Simulation summary

According to r²SCAN, the (001) surface of Ta2NiAs (P21/m) (no spin) has a work function φ of 3.52 eV.